compound & case & method & remark & relative energy (wurtzite film = 0) [meV per formula unit] \\
\hline
layered hexagonal (held flat) AlN with Ca on 8.33% of the cation sites and Ti on 8.33% of the cation sites & clamped to the wurtzite phase's (0001) plane at -2% biaxial strain, one quasi-random Al40Ca4Ti4N48 cell & HSE06 on r2SCAN+rVV10 geometries & not checked against measurements & 520.3 \\